HSE06 gives the (100) surface of LaIr2GeP [P4/nmm] (8.3 Å film) a work function of 3.92 eV.